First-principles data

Formula, System, Theory, Remark, Electronic energy of the third intermediate relative to the separated reactants (adduct) [kJ/mol], Electronic energy of the fourth transition state relative to the separated reactants (Si-O breaks) [kJ/mol], Electronic energy of the product complex relative to the separated reactants [kJ/mol]
"breaking of the silicon-oxygen (Si-O) bond of Si(C6H5)(OH)2-OSiH3, a cluster model of a low-k film or a silane monolayer, by HF plus H3O⁺ in water", "3 extra explicit H2O, [preassociated etchant] = 1 M, associative mechanism", ωB97M-V/SMD//B3LYP-D4, this method missed its lab check, -48.7, -43.5, -68.2